Computed values

| Formula | Space group | Case | Theory | Remark | Result |
|---|---|---|---|---|---|
| β-phase Si3N4 (0001) surface with areal densities of 6.0 NH2/nm² and 6.0 NH/nm² | - | those unreacted N-H bonds that were held in place (16 per cell) around the step N-H* + Hf(NEtMe)4 → N-Hf(NEtMe)3* + HNEtMe, lateral cell size 1.5 nm² | finite-field PBEsol | not checked against measurements; the product may have lower forms; each bond is taken as a local mode | summed infrared intensity of their stretches (after the step, field normal to the surface) 154 km/mol |
| IrF6 on the Si-terminated IrSi(011) surface (axes b < a < c) with a precoverage of 19.1 Ir per nm² | - | simulation cell of 1.57 nm² in the surface plane | r²SCAN+rVV10//rev-vdW-DF2 | the same calculation in rev-vdW-DF2 missed its lab check on clean surfaces; it may split as it lands; it binds differently on the clean surface | change in adsorption energy from the clean surface (positive if weaker) 1.87 eV |
| titanium silicide (TiSi) | Pnma, No. 62 | vacancy-assisted Pt migration, on the Ti site, paired with a V_Ti, axes b < c < a, rich limits from the pure elements or spontaneous vacancy formation, competing phases ignored | PBEsol on r²SCAN geometries | the same calculation in r2SCAN missed its lab check; diffusion in real samples may be far faster | activation energy of diffusion with equilibrium vacancies (Ti-rich) 6.23 eV; activation energy of diffusion with equilibrium vacancies (Si-rich) 4.52 eV |
| tetragonal perovskite TiPbO3 | - | vanadium substituting for Ti | hybrid DFT (HSE06) | - | distance from the V atom to its nearest neighbour, O (charge +1) 1.61 Å; displacement of the V atom from the lattice site (charge +1) 0.04 Å; distance from the V atom to its nearest neighbour, O (charge 0) 1.64 Å; displacement of the V atom from the lattice site (charge 0) 0.02 Å; distance from the V atom to its nearest neighbour, O (charge -1) 1.82 Å; displacement of the V atom from the lattice site (charge -1) 0.00 Å |
| Ga2O3 in the amorphous state | - | O atom (bonded to 3 Ga; 3.14 Å from the defect) at an O vacancy holding two H (charge 0; as two H on metals; the missing O was bonded to 3 Ga; nearest metals Ga at 1.7 Å, Ga at 2.1 Å, Ga at 2.9 Å, Ga at 3.2 Å and Ga at 3.5 Å) | HSE06 on r²SCAN geometries | such values missed their lab check; a learned potential made the glass | quadrupole coupling C_Q of ¹⁷O -5.14 MHz |
| Hf0.5Zr0.5O2 (polar orthorhombic, No. 29) doped with Mg and Ta on 3.12% and 6.25% of the cation sites respectively | - | stress-free, Zr15Hf14Ta2MgO64 SQS supercell, one configuration | DFT (r2SCAN) | not checked against measurements | mean optical permittivity 4.89 |
| a-InGaZnO (In:Ga:Zn = 3:1:2) | - | O atom (bonded to 1 In, 1 Ga and 2 Zn; 2.49 Å from the defect) at an O vacancy holding one H (charge -1; as H on metal; the missing O was bonded to 3 In; nearest metals In at 1.9 Å, In at 2.2 Å, In at 2.2 Å, Zn at 3.5 Å and Zn at 3.5 Å) | DFT (r2SCAN) | such values missed their lab check; a learned potential made the glass; it may ionize in a larger cell; metals trap two of the electrons, and in HSE06 such forms are almost never as stable as charge +1; includes a lasting rearrangement of the glass | quadrupole coupling C_Q of ¹⁷O 4.31 MHz; field-gradient asymmetry η 0.80 |
| interstitial K in amorphous W39Si23N38 | - | atom relaxed after insertion at the largest voids, unweighted mean over sites | PBEsol on r²SCAN geometries | the same calculation in r2SCAN missed its lab check; a learned potential made the glass; other atoms move most in some hops; the glass settled further at some sites; single hops understate the barrier to diffusion | barrier of the easiest single hop 2.74 eV; solution energy at the easiest hop's saddle (against bulk K) 3.20 eV |
| m-ZrO2 | - | complex of Y substituting for Zr and interstitial H, charge state 0 | DFT (r2SCAN) | - | Bader charge of Zr (one atom 4.1 Å from the defect's centre) 2.65 e; Bader charge of O (one atom 4.7 Å from the defect's centre) -1.35 e; Bader charge of O (one atom 5.1 Å from the defect's centre) -1.35 e |
| a CuInP2S6-type monolayer of CuSbP2Se6 | - | second-lowest form kept from a search in a 1×2 cell, on the polar form's lattice, space group P1 | r²SCAN+rVV10 | not checked against measurements; only roughly relaxed, and may have returned to the polar or another known form | energy relative to the polar form -60 meV per 10-atom cell; magnitude of the electrostatic potential step across it 0.01 V; thickness between its outer atomic planes 4.29 Å |
| the aqueous cleavage of the Si-H bond of Si-H on the dimer of a nine-atom cage cut from Si(100) and capped with H (a cluster model of silicon) by water (helped by NH3) | - | 3 further explicit waters, etchant at 1 mol/L, associative path | ωB97M-V/SMD//B3LYP-D4 | this method missed its lab check | Gibbs energy barrier at 25 °C (largest rise from the reactants or any minimum reached first) 108.4 kJ/mol; log10 of the Eyring rate per bond in s⁻¹ (25 °C, 1 mol/L of etchant) -6.2; log10 of the second-order Eyring rate constant per bond in L mol⁻¹ s⁻¹ (25 °C, dilute limit) -6.2 |
| the reaction Ru(C6H6)(tmm)(g) + 10 HCHO(g) → Ru(s) + 5 C2H2(g) + 10 CO(g) + 11 H2(g) | - | tmm: trimethylenemethane | CCSD(T) with measured sublimation enthalpies | - | reaction enthalpy at 298 K 8.79 eV |
| CH3N(CH2)CH3 adsorbate on NiAl(100), Al-terminated | - | - | r²SCAN+rVV10//rev-vdW-DF2 | the same calculation in rev-vdW-DF2 missed its lab check | formation energy (against CH4(g), NH3(g) and H2(g)) 1.46 eV |
| Cl:Si0.5Ge0.5(100)-(2×1) with both atoms of every dimer singly Cl-terminated | - | surface Si atom (bonded to Cl and 2 Ge, and to N of the adsorbate; 1.9 Å below the adsorbate-free surface's top heavy atom) beside reacted NF3 (split into FN (on Ge and Si), F (on Si) and F (on Ge)), surface coverage 0.82 nm⁻² | PBEsol ΔSCF on r²SCAN+rVV10 geometries | one random arrangement of the alloy; other products may be lower | core-level Si 2p3/2 binding energy (from the vacuum level of the adsorbate-free surface, calibrated to one measured line) 106.36 eV; core-level Si 2p3/2 binding-energy shift (relative to the substrate's own line) 0.99 eV |
| hydroxylated w-ZnO(0001) with a bridging OH coverage of 5.6 nm⁻² | - | C atom (in C2H3O2; bonded to 3 H and C) of the adsorbed product of the step OH* + AcOH → OAc* + H2O, surface coverage 0.92 nm⁻² | r²SCAN ΔSCF on r²SCAN+rVV10 geometries | the slab has an unscreened polarization field; the slab's own field lowers the top's lines by roughly 0.2 eV against the substrate's; the product may have lower forms | core-level C 1s binding energy (from the vacuum level of the adsorbate-free surface, calibrated to one measured line) 288.79 eV |
| Cu | Fm-3m, No. 225 | vacancy-assisted Os migration, occupying the Cu lattice site, associated with a missing Cu atom | PBEsol on r²SCAN geometries | not checked against measurements | migration barrier (in all three dimensions) 1.57 eV; top of the highest hop in which the guest moves (above the lowest guest-vacancy pair) 1.57 eV; solute-vacancy binding energy (positive if they attract) 0.03 eV |